Q: What does DFT (r2SCAN) give for Mn2LaGeP (I4mm)?
A: The phosphorus electric field gradient (V_zz) is 4.49 ×10²¹ V/m² and the EFG asymmetry parameter η at the P site is 0.00.

Q: What does r2SCAN+U give for GeVB2O6 (R-3)?
A: The germanium electric field gradient (V_zz) is -0.25 ×10²¹ V/m², the EFG asymmetry parameter η at the Ge site is 0.02, the Ge quadrupolar coupling magnitude is 1.21 MHz, the highest NQR transition frequency for Ge is 0.201 MHz, the vanadium electric field gradient (V_zz) is -1.35 ×10²¹ V/m² and the EFG asymmetry parameter η at the V site is 0.01.